Calculated properties

Formula & Method & Remark & Thermochemical threshold energy at 0 K [eV] \\
\hline
N⁺ production in the gas phase through e⁻ + NBr → N⁺ + Br + 2e⁻ & CCSD(T)//ωB97X-D3(BJ) & not checked against measurements & 16.52 \\